First-principles data

Compound; Space group; Case; Method; Remark; Result
MoRh₂Zn; P4/mmm; -; r2SCAN; -; density of states within about 0.4 eV of the Fermi energy 0.568 states/eV per atom
BaLaMn2S5; P4/mmm; neutral La vacancy, 36-atom cell; MS-PBEl; not the ground state; "density of states within about 0.4 eV of the Fermi energy 0.237 states/eV per atom; spin polarization around the Fermi energy 78.03 %; net spin magnetisation per cell 33.05 μB; largest atomic spin magnetic moment 3.940 μB"
NbIr₂Rh; P4/mmm; Mo(Nb), sublattice concentration 1/8; r2SCAN; -; density of states within about 0.4 eV of the Fermi energy 0.441 states/eV per atom
Sr2FeTaO6; Fm-3m; -; PBEsol; "not the ground state; doubtful: the moment doesn't fit the electron count, so bands are partly filled on this k-mesh"; "density of states within about 0.4 eV of the Fermi energy 0.199 states/eV per atom; spin polarization around the Fermi energy -2.21 %; largest atomic spin magnetic moment 3.807 μB"
BaLaZn₂Si₂; P-3m1; Rb(Ba), 25% Rb substitution; PBEsol; -; density of states within about 0.4 eV of the Fermi energy 0.459 states/eV per atom
Zr₄Co₇Ge₆; Im-3m; Zr(Co)⁰ (6-fold site), 34 atoms per supercell; PBEsol; -; density of states within about 0.4 eV of the Fermi energy 0.578 states/eV per atom
BaAg₂ZnF₈; P-1; Fᵢ⁰, 36 atoms per supercell; optPBE-vdW; -; density of states within about 0.4 eV of the Fermi energy 0.384 states/eV per atom
ordered Mo₀.₇₅W₀.₂₅Pt₂; Immm; -; r2SCAN; -; "density of states within about 0.4 eV of the Fermi energy 0.762 states/eV per atom; enthalpy of mixing ΔH_mix from the P6/mmm end members MoPt₂ and WPt₂ -0.733 meV/atom"
Ti₄MoC₄N; R-3m; O(N), sublattice concentration 1/4; BLYP; -; density of states within about 0.4 eV of the Fermi energy 0.385 states/eV per atom
LaHf₂Pd₉; P4/mmm; -; HSE06; -; density of states within about 0.4 eV of the Fermi energy 0.107 states/eV per atom
LaAuAl; Imm2; La(Au)⁰, 24 atoms per supercell; PBEsol; -; density of states within about 0.4 eV of the Fermi energy 0.717 states/eV per atom
IrSn₂; Fm-3m; Nb(Sn), sublattice concentration 1/16; HSE06; -; density of states within about 0.4 eV of the Fermi energy 0.314 states/eV per atom